First-principles data

[r2SCAN+SOC] LaPd2Pt3 (Cmmm) (remark: doubtful: it includes the strain energy of another functional's geometry): formation energy referenced to the P6/mmm phases of LaPd5 and LaPt5 = 12.21 meV per atom